Compound & Case & Functional & Remark & Result \\
\hline
a free-standing (100) film of 6 cation layers cut from body-centred tetragonal (P42/mnm) ZnO & indexed on a 5.5 × 5.5 × 3.3 Å cell, 2×1 cell, with 2 HF taken up on each face per 36 Å² cell & r2SCAN+rVV10 & the same calculation in HSE06 missed its lab check; sensitive to the arrangement of H; the k-mesh can miss a band edge & ionisation energy I from bulk E$_v$ (mean of top and bottom faces) 7.09 eV \\
isolated slab with 6 metal-atom layers built from bulk P21/c ZrO$_2$ in the (001) orientation & 2×1 supercell, non-passivated, 1 Sr_Zr and 1 V_O in each 54 Å² cell, dopants placed in the outermost cation layer & one-shot HSE06 on r2SCAN+rVV10 orbitals and geometries & not checked against measurements; the k-mesh can miss a band edge & dopant-side surface ionization potential 6.97 eV; VBM depth below the far-side vacuum level 8.76 eV; electron affinity (E$_{vac}$ − E$_C$), near-dopant face 2.03 eV; E$_{vac}$ − E$_{CBM}$ at the far surface 3.82 eV; computed energy band gap (counting any surface states) 4.95 eV \\
vacuum-separated Hf$_{0.5}$Zr$_{0.5}$O$_2$ (112) slab containing 7 cation planes and constructed from the tetragonal structure (space group P42/nmc) & clean slab, Hf and Zr on alternating planes, indexed to a 3.6 × 3.6 × 5.2 Å bulk cell & HSE06 on r2SCAN+rVV10 geometries & this method missed its lab check; it may have no barrier to the lower form; only metastable; the k-mesh can miss a band edge & bulk-based ionization potential (IP) of the surface with higher E$_{vac}$ 7.94 eV; ionisation energy from the bulk band edge (face with the lower vacuum level) 7.80 eV \\
free-standing (111)-cut slab of CaF₂-type CeO$_2$ (Fm-3m) containing 6 cation planes & 1×2 lateral cell (102 Å²), no adsorbates, 1 substitutional Zr at Ce sites, dopants in cation layer 1 from the surface & r2SCAN+rVV10 & not checked against measurements; the k-mesh can miss a band edge & dopant-side surface ionization potential 6.48 eV; VBM depth below the far-side vacuum level 6.46 eV; electron affinity (E$_{vac}$ − E$_C$), near-dopant face 4.51 eV; E$_{vac}$ − E$_{CBM}$ at the far surface 4.49 eV; computed energy band gap (counting any surface states) 1.97 eV \\